Relaxed structures from a DFT study of these cases:
- a 2-atom Re cluster on α-cristobalite SiO2(101) with 2.4 OSiMe3 and 2.4 OH per nm²
- a single Re adatom on α-cristobalite SiO2(101) with 2.4 OSiMe3 and 2.4 OH per nm²
- a 3-atom Re cluster on α-cristobalite SiO2(101) with 2.4 OSiMe3 and 2.4 OH per nm²
- a 4-atom Re cluster on α-cristobalite SiO2(101) with 2.4 OSiMe3 and 2.4 OH per nm²
- a 5-atom Re cluster on α-cristobalite SiO2(101) with 2.4 OSiMe3 and 2.4 OH per nm²
- a 6-atom Re cluster on α-cristobalite SiO2(101) with 2.4 OSiMe3 and 2.4 OH per nm²

They can include metastable forms and reference structures, such as a clean host or a free molecule. Learned potentials proposed many of the starting structures, and made any amorphous part.

A slab (C12H48O64Re2Si36, net moment 2 μB), relaxed in r2SCAN+rVV10 with the first 40 atoms held:
162
Lattice="12.8567 0 0 -2.0524 12.6918 0 0 0 30.6" pbc="T T F"
H 7.08 2.814 2
H 3.353 5.987 2
H -0.375 9.16 2
H 8.755 12.333 2
H 1.73 0.184 2.474
H 10.859 3.357 2.474
H 7.132 6.53 2.474
H 3.405 9.703 2.474
O 5.86 1.102 3.332
O 2.133 4.275 3.332
O 11.262 7.448 3.332
O 7.535 10.621 3.332
Si 6.589 2.542 3.355
Si 2.862 5.715 3.355
Si -0.866 8.888 3.355
Si 8.264 12.061 3.355
Si 2.254 0.294 3.843
O 9.266 0.518 3.774
Si 11.383 3.467 3.843
O 5.539 3.691 3.774
Si 7.656 6.64 3.843
O 1.812 6.864 3.774
Si 3.929 9.813 3.843
O 10.942 10.037 3.774
O 0 2.816 3.898
O 9.129 5.989 3.898
O 5.402 9.162 3.898
O 1.675 12.335 3.898
Si 5.232 0.017 4.345
O 2.383 1.84 4.29
Si 1.505 3.19 4.345
O 11.512 5.013 4.29
Si 10.634 6.363 4.345
O 7.785 8.186 4.29
Si 6.907 9.536 4.345
O 4.058 11.358 4.29
O 7.806 2.577 4.414
O 4.078 5.75 4.414
O 0.351 8.923 4.414
O 9.48 12.096 4.414
Si 9.108 1.719 4.832
Si 5.37 4.895 4.844
Si 1.645 8.066 4.846
O 10.403 2.68 4.867
O 6.683 5.838 4.867
O 2.956 9.014 4.864
Si 10.778 11.242 4.861
O -0.768 12.185 4.864
O 5.265 0.619 5.848
O 1.601 3.793 5.829
O 10.74 6.955 5.851
O 6.912 10.127 5.861
O 8.915 1.077 6.294
O 5.109 4.336 6.335
O 1.373 7.498 6.32
O 10.544 10.736 6.379
O 0.159 2.106 7.246
O 9.188 5.344 7.182
O 1.851 11.552 7.248
Si 4.651 0.295 7.305
Si 0.925 3.536 7.266
Si 10.115 6.683 7.308
O 5.516 8.405 7.267
Si 6.319 9.811 7.331
O -0.056 4.771 7.55
O 9.129 7.915 7.648
O 3.595 1.454 7.706
Si 9.452 1.301 7.795
Si 1.877 7.574 7.848
O 5.295 10.975 7.798
O 7.114 3.834 7.932
Si 5.632 4.472 7.851
O 3.374 6.948 7.906
Si 11.083 10.895 7.902
O 10.921 0.707 8.027
O -0.312 10.22 7.995
O 9.505 2.885 8.121
Si 8.643 4.222 8.184
Si 4.869 7.365 8.332
O 2.018 9.122 8.348
O 5.816 0.292 8.43
Si 12.437 1.139 8.423
O 2.078 3.498 8.416
O 5.752 6.006 8.353
O 7.495 9.774 8.444
Si 1.231 10.534 8.357
O -1.642 12.429 8.403
O 11.151 6.532 8.536
O 8.419 0.548 8.765
Si 3.39 2.632 8.798
O 4.668 3.628 8.824
O 0.885 6.759 8.791
Si 8.871 9.004 8.808
Si 5.124 12.206 8.833
Si -0.364 5.652 8.942
O 10.071 10.085 8.881
O 8.778 4.852 9.738
O -0.305 1.882 9.848
H 8.684 5.816 9.819
O 4.932 7.979 9.833
O 1.422 11.17 9.841
H 4.568 8.856 9.991
H 1.162 12.087 9.981
O 3.212 1.962 10.248
O 8.734 8.2 10.205
O 5.089 11.706 10.371
Re 12.166 3.692 10.474
H 0.675 8.822 10.566
O -0.112 5.676 10.714
H 7.938 11.447 10.748
H -1.03 8.471 10.83
H 8.306 2.106 10.915
H 6.575 1.785 11.012
H 2.773 6.608 11.019
H 10.283 0.427 11.22
Re 10.137 3.877 11.153
C -0.043 8.462 11.3
C 7.528 1.613 11.517
C 7.712 12.2 11.509
H 4.202 4.565 11.554
Si 5.868 12.476 11.643
H 5.564 3.477 11.767
Si 8.509 8.194 11.849
H 6.444 9.544 11.759
H 4.83 0.245 11.932
Si 3.4 2.25 11.87
Si 0.453 6.77 11.874
H 6.07 7.839 11.944
C 2.3 6.628 12.003
H 9.976 10.189 12.035
C 4.553 3.694 12.11
H 8.015 5.764 12.072
H 9.791 6.061 12.055
H -0.051 9.181 12.123
H 1.312 3.558 12.215
C 6.756 8.626 12.259
H 1.021 1.824 12.4
C 8.812 6.433 12.412
H 7.495 2.094 12.497
H 10.374 2.971 12.539
H 2.595 5.731 12.549
H 2.707 7.488 12.544
H 8.139 11.864 12.456
C 4.053 0.66 12.577
C 1.735 2.625 12.61
H 1.205 12.606 12.649
C 9.715 9.346 12.677
H 10.64 8.833 12.942
H 4.607 3.974 13.166
H 4.107 11.677 13.204
C 5.192 11.777 13.231
H 6.653 8.769 13.338
C -0.314 6.293 13.502
H 8.842 6.37 13.502
H 11.463 6.444 13.526
H 5.613 10.799 13.458
H 4.474 0.795 13.576
H 9.282 9.748 13.597
H 1.8 2.743 13.696
H -0.131 5.238 13.721
H 5.446 12.447 14.056
H 0.127 6.89 14.306

A slab (C12H48O64Re2Si36, net moment 2 μB), relaxed in r2SCAN+rVV10 with the first 40 atoms held:
162
Lattice="12.8567 0 0 -2.0524 12.6918 0 0 0 30.6" pbc="T T F"
H 7.08 2.814 2
H 3.353 5.987 2
H -0.375 9.16 2
H 8.755 12.333 2
H 1.73 0.184 2.474
H 10.859 3.357 2.474
H 7.132 6.53 2.474
H 3.405 9.703 2.474
O 5.86 1.102 3.332
O 2.133 4.275 3.332
O 11.262 7.448 3.332
O 7.535 10.621 3.332
Si 6.589 2.542 3.355
Si 2.862 5.715 3.355
Si -0.866 8.888 3.355
Si 8.264 12.061 3.355
Si 2.254 0.294 3.843
O 9.266 0.518 3.774
Si 11.383 3.467 3.843
O 5.539 3.691 3.774
Si 7.656 6.64 3.843
O 1.812 6.864 3.774
Si 3.929 9.813 3.843
O 10.942 10.037 3.774
O 0 2.816 3.898
O 9.129 5.989 3.898
O 5.402 9.162 3.898
O 1.675 12.335 3.898
Si 5.232 0.017 4.345
O 2.383 1.84 4.29
Si 1.505 3.19 4.345
O 11.512 5.013 4.29
Si 10.634 6.363 4.345
O 7.785 8.186 4.29
Si 6.907 9.536 4.345
O 4.058 11.358 4.29
O 7.806 2.577 4.414
O 4.078 5.75 4.414
O 0.351 8.923 4.414
O 9.48 12.096 4.414
Si 9.105 1.726 4.833
Si 1.646 8.062 4.837
O 10.413 2.67 4.865
Si 5.376 4.894 4.85
O 6.682 5.843 4.862
O 2.95 9.017 4.867
Si 10.776 11.237 4.85
O -0.771 12.185 4.866
O 5.293 0.636 5.837
O 1.548 3.804 5.843
O 10.703 6.991 5.829
O 6.915 10.129 5.862
O 8.885 1.143 6.315
O 5.175 4.314 6.341
O 1.409 7.431 6.298
O 10.55 10.665 6.344
O 0.421 1.91 7.24
O 9.512 5.12 7.201
O 2.042 11.452 7.201
Si 4.78 0.224 7.306
Si 1.079 3.386 7.33
Si 10.212 6.575 7.307
O 5.775 8.277 7.313
Si 6.469 9.73 7.37
O 11.045 0.602 7.738
O 3.579 6.908 7.717
Si 9.565 1.231 7.77
O 3.686 1.283 7.822
O 7.315 3.785 7.805
Si 5.811 4.374 7.828
Si 2.084 7.495 7.76
O 9.124 7.649 7.811
O -0.177 10.126 7.796
Si -1.681 10.713 7.832
O -0.033 4.419 7.879
O 5.408 10.808 7.96
Si 1.343 10.411 8.216
Si 12.528 0.934 8.294
O 9.662 2.745 8.326
Si 8.822 4.127 8.278
O 11.449 6.582 8.341
Si 5.028 7.268 8.347
O 2.151 9.035 8.253
O 6.001 0.228 8.365
O 2.318 3.428 8.364
O 5.881 5.886 8.402
O 7.72 9.762 8.388
O -1.577 12.226 8.402
O 8.631 0.363 8.748
Si 3.578 2.535 8.847
O 4.911 3.446 8.791
Si -0.141 5.713 8.85
O 1.194 6.619 8.767
O 10.293 9.811 8.827
Si 8.978 8.865 8.869
Si 5.27 12.133 8.86
O 1.399 11.076 9.741
O 12.513 1.576 9.778
O 8.897 4.756 9.771
O 4.962 7.862 9.837
H 12.207 2.48 9.898
H 8.405 5.564 9.952
H 0.838 11.835 9.954
H 4.4 8.64 10.102
O 3.367 1.948 10.326
H 7.457 2.345 10.268
O 8.79 8.25 10.332
O -0.316 5.232 10.371
O 5.117 11.9 10.489
H 0.084 8.243 10.728
H 11.177 8.053 10.829
Re 3.222 10.78 10.946
H 8.026 12.321 10.882
H 9.969 1.369 11.088
H 5.961 1.872 11.065
H 6.274 9.72 11.068
C 7.04 1.961 11.2
H 3.536 4.905 11.202
H 6.505 6.374 11.174
C -0.741 7.887 11.355
C 9.664 0.412 11.517
H 0.823 3.284 11.596
Si 7.801 0.328 11.66
H 5.042 4.119 11.673
Si -0.42 6.109 11.796
Si 8.061 8.192 11.828
Si 3.17 2.538 11.88
C 3.983 4.214 11.922
H 7.229 2.71 11.973
C 7.208 6.544 11.993
C 6.886 9.605 11.96
H 0.911 1.59 12.075
H 7.904 5.704 12.057
H 1.993 6.511 12.11
H 7.438 10.53 12.136
C 1.347 2.577 12.239
H 10.164 5.235 12.234
H -0.732 8.511 12.251
H 10.128 0.324 12.503
Re 3.06 9.374 12.453
H 3.912 0.319 12.723
C 1.191 6.09 12.725
C 11.119 5.22 12.763
H 6.191 9.459 12.792
H 11.418 4.173 12.869
H 3.912 4.679 12.908
H 6.619 6.541 12.915
H 9.883 9.341 13.037
C 3.988 1.359 13.063
H 1.498 5.106 13.073
H 5.046 1.582 13.196
H 10.055 7.593 13.223
C 9.335 8.405 13.167
H 1.165 2.857 13.28
C 5.276 12.491 13.37
H 4.202 12.359 13.498
H 1.083 6.74 13.599
H 5.762 11.558 13.652
H 10.974 5.625 13.766
H 3.512 1.423 14.046
H 7.673 0.583 14.056
H 8.814 8.458 14.128

A slab (C12H48O64Re2Si36), relaxed in r2SCAN+rVV10 with the first 40 atoms held:
162
Lattice="12.8567 0 0 -2.0524 12.6918 0 0 0 30.6" pbc="T T F"
H 7.08 2.814 2
H 3.353 5.987 2
H -0.375 9.16 2
H 8.755 12.333 2
H 1.73 0.184 2.474
H 10.859 3.357 2.474
H 7.132 6.53 2.474
H 3.405 9.703 2.474
O 5.86 1.102 3.332
O 2.133 4.275 3.332
O 11.262 7.448 3.332
O 7.535 10.621 3.332
Si 6.589 2.542 3.355
Si 2.862 5.715 3.355
Si -0.866 8.888 3.355
Si 8.264 12.061 3.355
Si 2.254 0.294 3.843
O 9.266 0.518 3.774
Si 11.383 3.467 3.843
O 5.539 3.691 3.774
Si 7.656 6.64 3.843
O 1.812 6.864 3.774
Si 3.929 9.813 3.843
O 10.942 10.037 3.774
O 0 2.816 3.898
O 9.129 5.989 3.898
O 5.402 9.162 3.898
O 1.675 12.335 3.898
Si 5.232 0.017 4.345
O 2.383 1.84 4.29
Si 1.505 3.19 4.345
O 11.512 5.013 4.29
Si 10.634 6.363 4.345
O 7.785 8.186 4.29
Si 6.907 9.536 4.345
O 4.058 11.358 4.29
O 7.806 2.577 4.414
O 4.078 5.75 4.414
O 0.351 8.923 4.414
O 9.48 12.096 4.414
Si 9.104 1.722 4.828
Si 5.366 4.889 4.843
Si 1.654 8.073 4.827
O 10.405 2.681 4.868
O 6.677 5.839 4.866
O 2.958 9.022 4.864
Si 10.777 11.238 4.853
O -0.773 12.19 4.865
O 5.338 0.658 5.826
O 1.517 3.819 5.849
O 6.959 10.159 5.848
O 10.658 6.873 5.887
O 8.929 1.05 6.276
O 5.064 4.296 6.31
O 1.468 7.486 6.311
O 10.585 10.651 6.346
O 2.13 11.426 7.122
Si 4.869 0.186 7.293
O 0.469 1.973 7.34
O 7.355 3.723 7.346
O 6.043 8.206 7.288
Si 1.169 3.423 7.38
Si 10.273 6.569 7.432
Si 6.599 9.72 7.363
O 9.547 5.147 7.611
O 3.74 7.007 7.612
O 11.14 0.569 7.718
Si 9.632 1.136 7.717
Si 5.877 4.278 7.706
Si 2.246 7.587 7.715
O -0.071 10.092 7.698
O 3.759 1.211 7.85
Si -1.557 10.722 7.798
O 9.253 7.708 7.924
O 5.44 10.673 7.987
O 0.127 4.462 8.065
O 9.663 2.659 8.235
Si 1.423 10.448 8.202
O 6.103 0.161 8.335
Si 12.603 0.914 8.326
O 2.494 3.442 8.302
Si 8.679 3.949 8.266
O 5.951 5.777 8.323
Si 5.216 7.206 8.251
O 2.3 9.096 8.29
O -1.428 12.248 8.328
O 11.606 6.651 8.362
O 7.861 9.842 8.363
O 8.736 0.232 8.695
O 1.399 6.685 8.734
Si 3.701 2.5 8.826
O 5.091 3.326 8.752
Si 0.038 5.844 8.894
Si 9.106 8.966 8.924
O 10.439 9.877 8.864
Si 5.345 12.04 8.855
O 8.047 4.119 9.729
O 1.438 11.113 9.681
O 5.145 7.788 9.77
H 1.032 11.98 9.781
O 12.551 1.435 9.857
H 10.67 4.622 9.92
H 4.864 8.702 9.878
H 12.102 2.255 10.102
O 3.424 1.978 10.311
H 3.291 5.934 10.366
O 8.862 8.497 10.431
O 5.256 11.756 10.444
O 0.006 5.666 10.527
H 8.45 12.262 10.503
H 9.061 1.882 10.872
H 7.072 6.325 10.885
H 2.706 4.398 11.005
H 2.164 8.425 10.976
H 0.418 8.55 11.053
C 2.816 5.461 11.224
H 7.309 1.918 11.263
H 8.071 10.716 11.263
C 8.008 11.797 11.385
Re 10.73 5.013 11.503
C 1.287 8.103 11.54
C 8.291 1.562 11.585
Re 8.642 4.375 11.561
Si 1.18 6.243 11.621
Si 6.259 12.359 11.636
H 5.307 3.586 11.723
H 11.5 3.508 11.767
C 7.719 6.229 11.767
H 2.883 12.413 11.755
Si 3.585 1.809 11.949
Si 8.884 7.672 11.864
H 11.399 7.677 11.961
H 3.496 5.563 12.074
H 1.201 12.04 12.115
C 10.587 6.991 12.218
H 8.623 12.073 12.246
C 4.063 0.051 12.324
H 1.175 1.471 12.272
C 4.92 2.983 12.549
H 1.574 3.165 12.528
H 1.357 8.536 12.541
H 8.519 1.932 12.591
H 7.069 6.163 12.648
C 1.919 2.145 12.704
H 5.757 2.439 12.993
H 7.353 9.255 13.029
H 8.412 4.164 13.233
C 8.354 8.857 13.208
H 5.334 10.694 13.2
C 5.558 11.762 13.249
H 4.546 3.673 13.309
H -0.03 4.762 13.256
C 0.58 5.674 13.302
H 10.603 6.848 13.315
H 9.041 9.699 13.309
H 2.247 12.656 13.389
H 4.632 12.28 13.504
H 1.94 1.982 13.784
H 0.003 6.445 13.813
H 1.438 5.428 13.934
H 6.269 11.919 14.063
H 8.332 8.324 14.163

A slab (C12H48O64Re2Si36, net moment 2 μB), relaxed in r2SCAN+rVV10 with the first 40 atoms held:
162
Lattice="12.8567 0 0 -2.0524 12.6918 0 0 0 30.6" pbc="T T F"
H 7.08 2.814 2
H 3.353 5.987 2
H -0.375 9.16 2
H 8.755 12.333 2
H 1.73 0.184 2.474
H 10.859 3.357 2.474
H 7.132 6.53 2.474
H 3.405 9.703 2.474
O 5.86 1.102 3.332
O 2.133 4.275 3.332
O 11.262 7.448 3.332
O 7.535 10.621 3.332
Si 6.589 2.542 3.355
Si 2.862 5.715 3.355
Si -0.866 8.888 3.355
Si 8.264 12.061 3.355
Si 2.254 0.294 3.843
O 9.266 0.518 3.774
Si 11.383 3.467 3.843
O 5.539 3.691 3.774
Si 7.656 6.64 3.843
O 1.812 6.864 3.774
Si 3.929 9.813 3.843
O 10.942 10.037 3.774
O 0 2.816 3.898
O 9.129 5.989 3.898
O 5.402 9.162 3.898
O 1.675 12.335 3.898
Si 5.232 0.017 4.345
O 2.383 1.84 4.29
Si 1.505 3.19 4.345
O 11.512 5.013 4.29
Si 10.634 6.363 4.345
O 7.785 8.186 4.29
Si 6.907 9.536 4.345
O 4.058 11.358 4.29
O 7.806 2.577 4.414
O 4.078 5.75 4.414
O 0.351 8.923 4.414
O 9.48 12.096 4.414
Si 9.102 1.722 4.837
Si 5.377 4.893 4.845
Si 1.647 8.068 4.835
O 10.412 2.669 4.868
O 6.682 5.845 4.865
O 2.957 9.013 4.865
Si 10.78 11.232 4.856
O -0.779 12.197 4.866
O 5.265 0.637 5.838
O 1.522 3.813 5.848
O 10.668 6.995 5.833
O 6.968 10.159 5.838
O 8.876 1.129 6.316
O 5.185 4.295 6.328
O 1.406 7.468 6.307
O 10.615 10.62 6.344
O 5.887 8.22 7.207
O 2.089 11.423 7.223
Si 4.821 0.194 7.33
O 0.46 1.935 7.304
O 9.654 5.068 7.27
Si 10.267 6.564 7.335
Si 6.515 9.704 7.321
Si 1.138 3.407 7.363
O 3.642 6.908 7.578
O 11.073 0.585 7.676
O 7.393 3.795 7.711
Si 2.162 7.529 7.729
Si 9.564 1.16 7.77
Si 5.877 4.341 7.788
Si -1.609 10.656 7.837
O 3.738 1.239 7.911
O 9.152 7.566 7.933
O -0.102 10.084 7.866
O 5.392 10.718 7.882
O 0.042 4.41 8.007
Si 12.549 0.876 8.235
Si 5.093 7.232 8.215
O 6.106 0.219 8.306
O 2.426 3.44 8.326
Si 8.877 4.074 8.286
O 11.565 6.64 8.291
O 2.272 9.04 8.286
O 7.756 9.745 8.348
Si 1.422 10.422 8.315
O -1.545 12.197 8.348
O 9.665 2.662 8.365
O 5.918 5.853 8.37
O 8.708 0.22 8.748
O 5.025 3.399 8.771
O 1.315 6.629 8.757
O 10.331 9.765 8.817
Si 5.298 12.027 8.831
Si 3.661 2.537 8.87
Si -0.053 5.781 8.87
Si 8.992 8.861 8.902
O 4.966 7.869 9.697
O 12.469 1.479 9.786
O 8.888 4.659 9.796
H 4.611 8.759 9.792
O 1.563 11.045 9.794
H 12.121 2.376 9.895
H 8.542 5.541 9.958
H 0.818 11.521 10.244
O 3.435 2.111 10.397
O -0.269 5.465 10.434
O 8.718 8.358 10.395
O 5.116 11.57 10.357
H -0.086 8.625 10.525
H 7.75 1.927 10.719
H 6.013 1.671 10.908
H 4.097 5.105 11.041
H 11.116 8.196 10.982
H 2.301 7.074 11.267
C -0.702 8.167 11.304
C 6.982 1.533 11.392
H 1.073 3.775 11.385
H 5.453 4.096 11.543
H 6.236 9.665 11.502
H 7.715 12.44 11.527
Re 12.815 0.158 11.671
C 4.431 4.389 11.796
H 7.393 5.829 11.82
Si -0.052 6.476 11.751
Si 5.27 12.433 11.78
Si 3.351 2.869 11.879
H 5.715 8.045 11.949
Si 8.179 8.182 11.96
C 1.748 6.734 12.146
Re -0.736 11.324 12.073
C 1.557 3.233 12.197
H 9.132 5.871 12.171
H -0.616 8.785 12.211
C 6.446 8.823 12.162
H 7.005 2.15 12.294
H 1.046 2.259 12.326
C 8.178 6.364 12.362
C 7.034 12.315 12.377
H 2.243 5.845 12.533
H 3.039 11.729 12.546
H 9.578 10.088 12.739
H 11.314 4.83 12.829
H 4.46 4.91 12.757
H 1.828 7.518 12.907
H 7.283 11.369 12.857
C 4.054 11.651 12.947
H 9.307 0.425 13.088
H 1.402 3.781 13.128
C 9.315 9.093 13.116
H 4.286 10.589 13.062
H 3.311 0.809 13.208
H 4.961 1.45 13.155
C 3.912 1.724 13.222
C 11.876 5.701 13.173
H 6.304 9.158 13.192
H 10.248 8.558 13.297
H 7.958 6.242 13.428
H 11.165 6.396 13.624
H 4.066 12.112 13.937
H -0.304 5.367 13.961
H 8.823 9.227 14.084
H 3.751 2.205 14.191

A slab (C12H48O64Re2Si36, net moment 2 μB), relaxed in PBEsol with the first 40 atoms held:
162
Lattice="12.8567 0 0 -2.0524 12.6918 0 0 0 30.6" pbc="T T F"
H 7.08 2.814 2
H 3.353 5.987 2
H -0.375 9.16 2
H 8.755 12.333 2
H 1.73 0.184 2.474
H 10.859 3.357 2.474
H 7.132 6.53 2.474
H 3.405 9.703 2.474
O 5.86 1.102 3.332
O 2.133 4.275 3.332
O 11.262 7.448 3.332
O 7.535 10.621 3.332
Si 6.589 2.542 3.355
Si 2.862 5.715 3.355
Si -0.866 8.888 3.355
Si 8.264 12.061 3.355
Si 2.254 0.294 3.843
O 9.266 0.518 3.774
Si 11.383 3.467 3.843
O 5.539 3.691 3.774
Si 7.656 6.64 3.843
O 1.812 6.864 3.774
Si 3.929 9.813 3.843
O 10.942 10.037 3.774
O 0 2.816 3.898
O 9.129 5.989 3.898
O 5.402 9.162 3.898
O 1.675 12.335 3.898
Si 5.232 0.017 4.345
O 2.383 1.84 4.29
Si 1.505 3.19 4.345
O 11.512 5.013 4.29
Si 10.634 6.363 4.345
O 7.785 8.186 4.29
Si 6.907 9.536 4.345
O 4.058 11.358 4.29
O 7.806 2.577 4.414
O 4.078 5.75 4.414
O 0.351 8.923 4.414
O 9.48 12.096 4.414
Si 1.649 8.068 4.847
Si 9.105 1.72 4.85
O 10.418 2.669 4.884
Si 5.38 4.891 4.86
O 6.689 5.845 4.882
O 2.962 9.015 4.882
Si 10.781 11.231 4.864
O -0.773 12.198 4.883
O 10.681 6.995 5.843
O 6.978 10.158 5.85
O 5.267 0.619 5.857
O 1.521 3.809 5.859
O 8.874 1.131 6.339
O 1.392 7.475 6.328
O 5.184 4.303 6.357
O 10.6 10.614 6.355
O 5.836 8.257 7.225
O 0.443 1.95 7.345
O 9.621 5.081 7.275
Si 10.251 6.574 7.348
Si 6.504 9.728 7.341
O 2.055 11.46 7.31
Si 4.817 0.224 7.37
Si 1.125 3.426 7.384
O 3.617 6.895 7.615
O 11.065 0.572 7.717
Si 9.561 1.181 7.803
O 7.376 3.794 7.777
Si 5.865 4.375 7.831
Si 2.143 7.548 7.76
O 3.749 1.308 7.92
O 9.126 7.589 7.92
O -0.116 10.059 7.88
Si -1.619 10.656 7.852
O 5.394 10.774 7.888
O 0.022 4.441 8.014
Si 12.544 0.875 8.277
Si 8.872 4.093 8.327
O 11.527 6.654 8.344
Si 5.066 7.26 8.252
O 2.283 9.062 8.319
O 6.094 0.256 8.369
O 9.687 2.69 8.386
O 2.402 3.483 8.371
O 5.93 5.897 8.4
O 7.731 9.751 8.4
Si 1.392 10.428 8.381
O -1.529 12.202 8.361
O 8.697 0.274 8.815
O 1.283 6.673 8.811
Si 3.645 2.582 8.919
O 4.998 3.476 8.853
Si -0.076 5.798 8.911
Si 8.98 8.86 8.93
O 10.319 9.778 8.852
Si 5.298 12.057 8.882
O 4.926 7.896 9.742
O 12.466 1.481 9.839
O 8.917 4.672 9.844
H 4.553 8.792 9.816
H 12.211 2.421 9.929
O 1.482 10.985 9.897
H 8.564 5.561 10.018
H 0.719 11.464 10.341
O 3.401 2.117 10.437
O 8.749 8.317 10.425
O 5.127 11.551 10.402
O -0.277 5.446 10.479
H 0.061 8.629 10.7
H 7.674 1.918 10.989
H 5.925 1.584 11.085
H 11.213 8.233 11.095
H 2.353 6.951 11.369
C -0.603 8.16 11.446
H 1.027 3.736 11.51
H 4.202 4.971 11.464
C 6.887 1.447 11.601
H 6.297 9.684 11.614
Re 12.667 0.265 11.729
Si -0.024 6.421 11.829
H 7.72 12.534 11.764
H 7.433 5.77 11.888
H 5.754 8.013 11.866
Re -1.116 11.253 11.884
Si 5.237 12.34 11.884
Si 3.281 2.703 12
H 5.475 3.845 11.991
Si 8.215 8.144 12.003
C 4.436 4.161 12.173
H 9.19 5.833 12.229
C 1.784 6.583 12.238
C 6.478 8.77 12.198
C 1.496 3.14 12.308
H 0.948 2.163 12.404
C 8.224 6.325 12.418
H -0.505 8.732 12.391
C 6.982 12.257 12.542
H 6.848 1.993 12.558
H 2.239 5.643 12.578
H 3.023 11.457 12.572
H 9.667 10.048 12.758
H 11.223 4.832 12.854
H 7.269 11.268 12.927
H 3.027 0.481 13.009
H 1.897 7.326 13.045
C 4.04 11.441 12.993
H 4.352 10.389 13.09
H 4.734 1.018 13.154
C 3.689 1.349 13.201
H 4.381 4.578 13.192
C 11.864 5.645 13.228
C 9.36 9.054 13.159
H 1.357 3.657 13.271
H 6.292 8.994 13.261
H 9.148 0.289 13.366
H 10.274 8.48 13.369
H 8.01 6.221 13.496
H 11.215 6.378 13.731
H -0.321 5.216 13.988
H 4.004 11.878 14.002
H 8.852 9.234 14.121
H 3.485 1.701 14.227

A slab (C12H48O64Re2Si36, net moment 2 μB), relaxed in rev-vdW-DF2 with the first 40 atoms held:
162
Lattice="12.8567 0 0 -2.0524 12.6918 0 0 0 30.6" pbc="T T F"
H 7.08 2.814 2
H 3.353 5.987 2
H -0.375 9.16 2
H 8.755 12.333 2
H 1.73 0.184 2.474
H 10.859 3.357 2.474
H 7.132 6.53 2.474
H 3.405 9.703 2.474
O 5.86 1.102 3.332
O 2.133 4.275 3.332
O 11.262 7.448 3.332
O 7.535 10.621 3.332
Si 6.589 2.542 3.355
Si 2.862 5.715 3.355
Si -0.866 8.888 3.355
Si 8.264 12.061 3.355
Si 2.254 0.294 3.843
O 9.266 0.518 3.774
Si 11.383 3.467 3.843
O 5.539 3.691 3.774
Si 7.656 6.64 3.843
O 1.812 6.864 3.774
Si 3.929 9.813 3.843
O 10.942 10.037 3.774
O 0 2.816 3.898
O 9.129 5.989 3.898
O 5.402 9.162 3.898
O 1.675 12.335 3.898
Si 5.232 0.017 4.345
O 2.383 1.84 4.29
Si 1.505 3.19 4.345
O 11.512 5.013 4.29
Si 10.634 6.363 4.345
O 7.785 8.186 4.29
Si 6.907 9.536 4.345
O 4.058 11.358 4.29
O 7.806 2.577 4.414
O 4.078 5.75 4.414
O 0.351 8.923 4.414
O 9.48 12.096 4.414
Si 9.104 1.718 4.855
O 10.42 2.669 4.894
Si 5.379 4.889 4.863
O 6.69 5.846 4.891
Si 1.648 8.065 4.853
O 2.964 9.015 4.892
Si 10.78 11.228 4.875
O -0.77 12.196 4.893
O 10.669 7.006 5.843
O 6.967 10.17 5.847
O 5.253 0.638 5.854
O 1.524 3.813 5.863
O 8.867 1.109 6.339
O 1.391 7.453 6.329
O 5.182 4.275 6.352
O 10.604 10.608 6.37
O 5.87 8.22 7.214
O 0.476 1.91 7.328
O 9.646 5.06 7.272
Si 6.498 9.714 7.336
O 2.078 11.421 7.274
Si 4.812 0.204 7.36
Si 1.131 3.403 7.387
Si 10.256 6.568 7.352
O 3.643 6.856 7.593
O 11.088 0.533 7.684
O 7.404 3.744 7.744
Si 9.579 1.135 7.794
Si 5.89 4.324 7.817
Si 2.161 7.498 7.757
O 9.121 7.566 7.949
O -0.103 10.033 7.892
Si -1.612 10.633 7.872
O 5.358 10.731 7.891
O 3.712 1.243 7.952
O 0.006 4.395 8.025
Si 5.096 7.216 8.237
O 6.102 0.255 8.347
Si 12.559 0.854 8.276
Si 8.897 4.054 8.313
O 11.549 6.649 8.33
O 2.3 9.016 8.325
O 9.717 2.648 8.386
O 2.414 3.467 8.376
O 5.961 5.848 8.393
O 7.733 9.766 8.384
Si 1.422 10.391 8.359
O -1.511 12.177 8.406
O 8.718 0.214 8.8
O 5.028 3.403 8.826
O 1.312 6.605 8.803
Si 3.649 2.547 8.925
Si -0.074 5.764 8.915
Si 8.962 8.856 8.944
O 10.316 9.76 8.872
Si 5.288 12.032 8.871
O 4.954 7.849 9.732
O 12.446 1.47 9.832
O 8.922 4.636 9.835
H 4.533 8.722 9.823
H 12.05 2.361 9.925
O 1.554 10.961 9.877
H 8.527 5.507 10.008
H 0.908 11.603 10.256
O 8.667 8.337 10.438
O 5.093 11.558 10.4
O 3.429 2.117 10.465
O -0.285 5.437 10.487
H -0.197 8.583 10.482
H 7.787 1.916 10.829
H 6.022 1.71 10.94
H 11.018 8.117 10.985
H 4.103 5.151 11.097
H 2.262 7.136 11.321
C -0.789 8.144 11.3
C 6.972 1.535 11.465
H 1.065 3.823 11.47
H 5.476 4.14 11.602
H 6.148 9.632 11.564
H 7.682 12.388 11.734
Re 12.811 0.219 11.805
H 7.354 5.788 11.84
Si -0.094 6.487 11.803
C 4.445 4.429 11.855
Si 5.203 12.416 11.85
Si 3.356 2.905 11.953
H 5.646 7.987 11.999
Si 8.119 8.159 12.017
C 1.707 6.796 12.209
H -0.719 8.837 12.161
C 6.37 8.781 12.221
C 1.563 3.286 12.288
H 9.094 5.841 12.251
Re -0.697 11.498 12.317
H 6.977 2.139 12.386
H 1.039 2.315 12.444
C 8.123 6.329 12.414
H 2.916 11.724 12.511
C 6.937 12.265 12.54
H 2.227 5.927 12.629
H 4.47 4.952 12.825
H 9.51 10.085 12.819
H 11.209 4.877 12.891
H 1.752 7.607 12.956
H 7.14 11.307 13.036
C 3.919 11.626 12.952
H 4.139 10.552 13.053
H 1.436 3.857 13.22
C 11.847 5.703 13.241
C 9.252 9.078 13.186
H 9.174 0.374 13.274
H 3.338 0.831 13.296
H 4.982 1.535 13.303
C 3.914 1.772 13.323
H 6.222 9.103 13.264
H 10.193 8.541 13.365
H 7.866 6.203 13.479
H 11.203 6.432 13.754
H -0.314 5.291 13.986
H 3.899 12.066 13.96
H 8.746 9.195 14.158
H 3.692 2.261 14.286
